Simulation summary

compound & case & method & remark & electron Fermi energy (E$_{F}$ − E$_{c}$) from the unperturbed host band structure at the same carrier concentration [eV] & density of states at the Fermi energy for a rigid-band model of the pristine host with equal electron density [per eV per cm³] \\
\hline
Zn$_{2}$SnO$_{4}$ (P$_{4122}$) with 6.25% Cl substitution for O (3.1×10²¹ cm⁻³) & periodic array of neutral dopants, site beside 3 Zn and 1 Sn, at the undoped r2SCAN lattice, no spin-orbit coupling & r2SCAN meta-GGA & not checked against measurements & 1.912 & 3.6e+21 \\